We ran r²SCAN+U on Co2O(PO4) (space group C2/c) and found that its maximum on-site magnetic moment is 2.93 Bohr magnetons, its saturation magnetisation μ_0M_s is 0.00 T and its E(lowest non-FM order) − E(FM) is -112 meV per magnetic atom.